First-principles data

[r²SCAN] CaMg2Au4 in Immm: resistivity times mean free path along worst axis = 19.6 ×10⁻¹⁶ Ω m²
[r²SCAN] Ga4IrRh2Ru in R-3m, no. 166: resistivity times mean free path along worst axis = 19.5 ×10⁻¹⁶ Ω m²
[r²SCAN] GaSr2Zn3 in Cm, no. 8: resistivity times mean free path along worst axis = 30.2 ×10⁻¹⁶ Ω m²
[r²SCAN] Ge3Ir4La2Li in P-4m2, no. 115: resistivity times mean free path along worst axis = 25.7 ×10⁻¹⁶ Ω m²
[r²SCAN] Ni2S in C2/c, no. 15: resistivity times mean free path along worst axis = 15.9 ×10⁻¹⁶ Ω m²
[r²SCAN] AgIn3IrPdY3 in P-6, no. 174: resistivity times mean free path along worst axis = 32.5 ×10⁻¹⁶ Ω m²
[r²SCAN] CaGaMg14 in Amm2, no. 38: resistivity times mean free path along worst axis = 18.7 ×10⁻¹⁶ Ω m²
[r²SCAN] AlGaY2 in P21/m, no. 11: resistivity times mean free path along worst axis = 32.3 ×10⁻¹⁶ Ω m², spin polarisation of current = 33 %
[r²SCAN] InPPd6Sr2 in Pmmn, no. 59: resistivity times mean free path along worst axis = 30.6 ×10⁻¹⁶ Ω m²
[r²SCAN] AsCa2Ge3Ni4 in P4mm, no. 99: resistivity times mean free path along worst axis = 15.1 ×10⁻¹⁶ Ω m²
[r²SCAN+rVV10] BiRuV in P4/nmm, no. 129: resistivity times mean free path along worst axis = 46.9 ×10⁻¹⁶ Ω m²
[r²SCAN] LaScPt2Cu in I-4m2: resistivity times mean free path along worst axis = 18.8 ×10⁻¹⁶ Ω m²